Computed values

We ran r2SCAN+rVV10 on orthorhombic EuKBr3 (space group #63) and found that its conduction-band density-of-states effective mass is 0.54 m_0, its effective density of states in the conduction band at room temperature is 9.9e+18 cm^-3, its energy difference from the first conduction band to the next with the same spin is 0.10 eV, its ΔE from CBM to opposite-spin CBM is 0.53 eV, its hole effective mass m_p* is 29 m_0 and its hole density-of-states effective mass is 23 m_0.
We ran DFT-r2SCAN on LaCrFeP2 (space group I-4m2) and found that its Fermi-level DOS projected onto La 5d orbitals (per eV per La atom) is 0.23, its Fermi-level DOS projected onto La 4f orbitals (per eV per La atom) is 0.063, its Fermi-level DOS projected onto Cr 3d orbitals (per eV per Cr atom) is 0.42, its Fermi-level DOS projected onto Fe 3d orbitals (per eV per Fe atom) is 0.34 and its Fermi-level DOS projected onto P 3p orbitals (per eV per P atom) is 0.11.
When monoclinic WCaSr2O6 (space group #12) is calculated with DFT-r2SCAN, the average atomic basin volume of strontium from Bader analysis is 16.9 Å³, the average atomic basin volume of calcium from Bader analysis is 10.9 Å³, the average atomic basin volume of tungsten from Bader analysis is 8.5 Å³ and the average atomic basin volume of oxygen from Bader analysis is 14.3 Å³.
We ran DFT-r2SCAN on monoclinic IrCo3Fe (space group #12) and found that its Fermi-level DOS projected onto Fe 3d orbitals (per eV per Fe atom) is 0.54, its Fermi-level DOS projected onto Co 3d orbitals (per eV per Co atom) is 0.67 and its Fermi-level DOS projected onto Ir 5d orbitals (per eV per Ir atom) is 0.49.